Calculated properties

compound; functional; remark; reaction enthalpy ΔHr at T = 298 K [kJ mol⁻¹]; reaction entropy at 298 K and 1 bar [J/(mol K)]
gas-phase reaction TaMe5 + H2O → TaMe4(OH) + CH4; PBE0-D3(BJ); not checked against measurements; -165.1; 6